Simulation summary

Formula & System & Theory & Remark & Difference in vacancy-mediated diffusion activation energy from Cu self-diffusion, taken as barrier difference less vacancy binding energy [eV] \\
\hline
Zn_Cu substitutional defect in amorphous Cu$_{50}$Zr$_{50}$ & mean over sites & r²SCAN & this method missed its lab check; a learned potential made the glass; some hops end in hardly any well; only 1 site gave a value; sites were chosen for an easy hop of the host's atom & -0.26 \\